crystal & symmetry & case & functional & remark & result \\
\hline
GaAl2N3 & - & (010)-oriented film, about 14 Å thick ({110} on the underlying cubic axes), with In for the outermost Al & HSE06@PBE & - & calculated VBM–CBM gap 1.3 eV \\
TaRuO4(100) & Cmmm & 6.4 Å film & GGA-PBE & doubtful: it includes the strain energy of another functional's geometry & surface energy γ 1.1 J/m^2 \\
HfTiIr2Si4 & Pm & neutral Si-site vacancy (site 4 of 4), 32-atom cell & r²SCAN & - & mean outward relaxation of the nearest neighbours around the defect -0.084 Å; max. displacement of host atoms 0.764 Å \\
SnGe3TeSe3 & Pm & - & rVV10 & - & cell volume per atom 27 Å³/atom \\
3R-WS2 & - & freestanding sheet, 3 layers & HSE06@PBE & doubtful & CBM depth below vacuum 3.7 eV \\
VCoAg(100) & Imm2 & 7.4 Å film & GGA-PBE & doubtful & surface energy γ 1.8 J/m^2 \\
Cu3TaSeS3 & R3m & - & GGA-PBEsol & - & polycrystalline P-wave velocity 3.820 km/s; speed of sound (shear waves, polycrystal) 2.228 km/s; Debye characteristic temperature from elastic data 268.9 K \\
HfMoCo4 & F-43m & neutral Co-on-Mo antisite, 24-atom cell, from the pure elements & MACE-MPA-0 (machine-learned potential) & - & E_form -0.1 eV \\